Computed values

HSE06 run on 4H-SiC, Al_Si–B_C pair, 4H polytype, charge +1, spin 1/2, on the hexagonal site of Si and the quasi-cubic site of C, about Cs symmetry, nucleus: Si with 4 C at 1.88 to 1.89 Å, 4.74 Å from the atom with the most spin, mean of 2 alike (remark: this charge is never the stable one; probably depends on the cell's size; rough, as it's sensitive to the k-mesh; the isotropic part lacks core polarization) finished: ²⁹Si principal hyperfine coupling constant (smallest in magnitude) = 7.57 MHz, middle principal silicon-29 HFC value by magnitude = 13.9 MHz, ²⁹Si HF tensor principal value A_ii (largest in magnitude) = 14.2 MHz